[LAK on r2SCAN geometries] amorphous InGaZnO4 cooled from the melt at 3 K/ps, O atom (bonded to 3 Ga; 2.90 Å from the defect) at interstitial H (charge -1; as H on metal; nearest metals Zn at 1.7 Å, Zn at 1.9 Å, In at 2.2 Å, Ga at 2.7 Å and Ga at 3.1 Å) (remark: such values missed their lab check; a learned potential made the glass; usually not the lowest form at this charge; includes a lasting rearrangement of the glass): ¹⁷O quadrupole coupling C_Q (eQV_zz/h) = 5.25 MHz